We ran r2SCAN ΔSCF on the boron-yttrium pair (B(Al)–Y(Al)) in aluminium nitride (AlN) (charge 0, atom: Y with 5 N at 2.15 to 2.68 Å, part of the defect) (remark: such values missed their lab check, which had only other elements) and found that its Y 3d core-level shift with respect to Y_Al in the 0 charge state is 0.23 eV, its initial-state component of the Y 3d XPS chemical shift, referenced to yttrium substituting for aluminum in the 0 charge state is 0.24 eV and its core-hole screening contribution to the Y 3d binding-energy shift with respect to substitutional Y_Al with charge 0 is -0.01 eV.

We ran r2SCAN ΔSCF on a Zn atom (neighbours O at 1.93, 1.96, 2.00 and 2.01 Å; nearest metal Zn at 2.77 Å; 2.16 Å from the defect) at an O vacancy (charge +2; the missing O was bonded to 2 Ga and 2 Zn; nearest metals Ga at 2.1 Å, Zn at 2.2 Å, Zn at 2.4 Å, Ga at 2.4 Å and Zn at 3.2 Å) in amorphous In-Ga-Zn oxide (In:Ga:Zn = 2:1:3) (remark: not checked against measurements; a learned potential made the glass; without the cell's charged background, about 0.2 eV higher per unit of positive charge) and found that its Zn 2p core-level binding energy shift relative to the Zn average in the defect-free film is 0.15 eV.

We ran RPBE-D3(0) on r2SCAN+rVV10 geometries on one N2 molecule on free-standing monolayer 1H-WS2 with two S vacancies, one in each face and as close as they can be (remark: r2SCAN+rVV10 missed its lab check on the few such cases measured; one such state, which may not be the lowest) and found that its dissociative chemisorption energy relative to the free gas molecule is -1.83 eV.

When the gas-phase abstraction Rh(MeCp)(chd) + CH3 → Rh(cyclo[C(CH2)CHCHCHCH])(chd) + CH4 (chd: 1,3-cyclohexadiene) is calculated with transition-state theory with Eckart tunneling on ωB97M-V//ωB97X-D3(BJ) (remark: not checked against measurements), the common logarithm of the high-pressure limiting rate coefficient in cm³ molecule⁻¹ s⁻¹ at 100 °C is -19.0, the common logarithm of the high-pressure limiting rate coefficient in cm³ molecule⁻¹ s⁻¹ at 200 °C is -18.0, the common logarithm of the high-pressure limiting rate coefficient in cm³ molecule⁻¹ s⁻¹ at 300 °C is -17.2 and the common logarithm of the high-pressure limiting rate coefficient in cm³ molecule⁻¹ s⁻¹ at 400 °C is -16.6.

When V_Ga near the Al₂O₃/(110)-oriented In₀.₅Ga₀.₅As interface (1.0 Å from interface 1 toward the In₀.₅Ga₀.₅As bulk, top (110) In₀.₅Ga₀.₅As/Al₂O₃ boundary, bonds to 3 As + 1 O) is calculated with HSE06 hybrid DFT (remark: one site in one model; one charge is only metastable; includes a wider rearrangement of the stack; the carrier is trapped on other atoms nearby; not converged with the cell's size; this method missed its lab check; includes rebonding), the Franck–Condon (vertical) charge transition level, -2 → -1, above the In₀.₅Ga₀.₅As valence band edge is 0.31 eV, the E_rel (q: -2 → -1, after the vertical transition) is 0.83 eV and the ΔQ = (Σ mi ΔR_i²)^½ between charge states -1 and -2 is 22.1 amu^½ Å.

We ran HSE06 on r2SCAN geometries on the 28 In atoms in amorphous mixed oxide of indium, gallium and zinc in the atomic proportions 2:1:2 (defect-free, melt-quenched sample 5) (remark: such values missed their lab check, which had only other elements; a learned potential made the glass) and found that its avg. ¹¹⁵In QCC magnitude (C_Q, all sites) is 201 MHz, its average magnitude of C_Q(¹¹⁵In) for the 17 In atoms bonded to 5 O is 224 MHz and its average magnitude of C_Q(¹¹⁵In) for the 9 In atoms bonded to 6 O is 173 MHz.

When a Janus monolayer of SnS-type PbGeSe₂ with the GeSe half above and the PbSe half below (polar initial guess, then relaxed) is calculated with r2SCAN+rVV10 (remark: not checked against measurements; another form is lower than the polar one), the E_VBM − E_vac,above at k = 0.83·ΓX is -5.212 eV and the energy of the conduction band bottom at Y with the top-side vacuum level set to zero is -3.955 eV.

When AB-type thermal ALD of CoSi₂ (A = Co(acac)3, B = SiH₂Cl₂) on the Co,Si-terminated CoSi₂(110) surface (doses: 10 Pa for 2 s then 100 Pa for 10 s, with 5 s purges, acac: acetylacetonate) is calculated with a mean-field microkinetic model on RPBE//rev-vdW-DF2 (worse than guessing on published processes) (remark: this model missed its lab check; the model has no sink for the precursor's carbon, so any that stays limits growth; some by-products' volatility is assumed; saturation is unsure, as dense layers rebuild the surface; no growth of CoSi2; that may be false, as this functional puts deposition too far uphill), the net growth per cycle (GPC) of Co at 400 °C is 0.00 atoms/nm² and the net growth per cycle (GPC) of Si at 400 °C is 0.00 atoms/nm².

When B on Ga's site at the Ga core of the 30° Shockley partial in GaAs (F-43m) (Burgers vector 1/6⟨112⟩, line along ⟨110⟩, glide plane (111), core structure: glide set, with its core atoms paired along the line, one defect per 16.0 Å of line) is calculated with r2SCAN meta-GGA (remark: this method missed its lab check in Si), the binding energy to the dislocation in charge state 0 (positive = attractive) is 0.37 eV.

We ran harmonic transition-state theory on r2SCAN+rVV10//rev-vdW-DF2 on the reaction CoCp2* → Co(Cp)* + (Cp)* on Co/Si-terminated CoSi(100) precovered with 5.1 CH3 per nm² (cell cross-section 1.56 nm^2) (remark: the same calculation in rev-vdW-DF2 missed its lab check on clean surfaces' barriers; the energy of spin polarization is rev-vdW-DF2's; a lower path may have been missed; DFT didn't follow the whole path; the slab's lower magnetic state isn't used; may be too fast, as any rise to the separated fragments isn't counted; may be off by tenths of an eV, from the treatment of spin) and found that its log10(k1/s⁻¹), forward step, T = 200 °C is -8.7, its log10(k1/s⁻¹), forward step, T = 300 °C is -4.8 and its log10(k1/s⁻¹), forward step, T = 400 °C is -2.1.

We ran HSE06 on r2SCAN geometries on InP (F-43m) with Pb on 6.25% of the In sites (1.2×10²¹ cm⁻³) (periodic array of neutral dopants, at the undoped r2SCAN+rVV10 lattice, no spin-orbit coupling) (remark: not checked against measurements; its carriers are neither clearly free nor bound; the conduction band edge is ill-defined) and found that its energy shift upon doping of the lowest majority-spin level of the split conduction band minimum is -0.693 eV, its share of spectral weight held by the lowest level resulting from the splitting of the majority-spin CBM is 54 %, its doping-induced shift of the second-lowest sublevel of the split conduction band edge (majority spin) is 0.437 eV and its percentage spectral weight of the second-lowest split CBM level, majority-spin channel is 44 %.

We ran r2SCAN meta-GGA on an interstitial tungsten atom (Wᵢ) in cubic strontium titanium trioxide (Pm-3m, no. 221) and found that its shortest W–O bond length, q = +3 is 1.94 Å.

When common salt (NaCl) (Fm-3m, no. 225) (tensile axis ∥ [110], all other σij = 0) is calculated with r2SCAN meta-GGA, the length of the most stretched Na–Cl bond at 0% tensile strain is 2.799 Å, the length of the most stretched Na–Cl bond at 1% tensile strain is 2.807 Å, the length of the most stretched Na–Cl bond at 2.5% tensile strain is 2.821 Å, the length of the most stretched Na–Cl bond at 5% tensile strain is 2.846 Å, the length of the most stretched Na–Cl bond at 7.5% tensile strain is 2.871 Å and the length of the most stretched Na–Cl bond at 10% tensile strain is 2.900 Å.

When substitutional hydrogen on an oxygen site, H_O, in amorphous aluminum tin zinc oxide (Al:Sn:Zn = 1:2:4) is calculated with HSE06 hybrid DFT (remark: a learned potential made the glass; not checked against measurements), the std. dev. over sites of the lowest single-hop barrier, H from metal to hydroxyl, charge +1 is 0.36 eV and the standard deviation of the minimum single-jump activation energy across sites (H hopping among metals, charge +1) is 0.67 eV.

When an O vacancy with 2 N in place of 2 O beside it (charge 0; 1.3 Å into the amorphous InGaZnO4 from the interface; nearest its centre are Zn at 0.9 Å, N at 1.5 Å and N at 2.1 Å) in a stack of amorphous InGaZnO₄ capped with amorphous SiO₂ (model no. 2) is calculated with PBEsol on HSE06 geometries (remark: atoms' shifts narrowly missed their lab check; one small model of the interface; includes a wider rearrangement of the stack; atoms move off their sites), the initial-state O 1s BE with the defect minus that without it, for one atom 4.0 Å from the defect center is 0.69 eV, the initial-state O 1s BE with the defect minus that without it, for one atom 4.1 Å from the defect center is 0.00 eV, the initial-state O 1s BE with the defect minus that without it, for one atom 4.2 Å from the defect center is -0.14 eV, the initial-state O 1s BE with the defect minus that without it, for one atom 4.4 Å from the defect center is 0.36 eV, the initial-state O 1s BE with the defect minus that without it, for one atom 4.5 Å from the defect center is -0.17 eV and the initial-state O 1s BE with the defect minus that without it, for one atom 5.2 Å from the defect center is 0.29 eV.

We ran r2SCAN meta-GGA on an O atom (bonded to 1 In and 3 Zn; to 1 In and 4 Zn without the defect; 2.58 Å from the defect) at an O vacancy (charge 0; the missing O was bonded to 2 In and 1 Zn; nearest metals Zn at 1.2 Å, In at 1.9 Å, In at 2.1 Å, Zn at 3.2 Å and Zn at 3.4 Å) in amorphous oxide of In and Zn in the atomic ratio 1:3 (remark: such values missed their lab check; a learned potential made the glass) and found that its ¹⁷O quadrupolar coupling constant C_Q is -1.84 MHz and its EFG asymmetry parameter η is 0.48.